* Ni13Pd3B (R-3m), (40-41) surface: DFT (r2SCAN) surface energy σ 1.96 J m-2